monoclinic ZrO2 in P21/c, vacancy of O next to a vacancy of O, charge -1, spin 1/2, on the O site with 4 Zr at a mean 2.21 Å and the O site with 4 Zr at a mean 2.21 Å, about Ci symmetry, nucleus: Zr with 5 O at 2.06 to 2.26 Å, with the most spin, mean of 2 alike by PBEsol on HSE06 geometries (remark: not checked against measurements; the sign means little, as η is near 1) → e²qQ/h (⁹¹Zr) -25.6 MHz